Computed values

Within PET-OMat-S (machine-learned potential), a (001)-oriented surface of Fe2Ni (Pnma) (11.3 Å thick) is found to have a γ_surf of 2.44 J/m^2.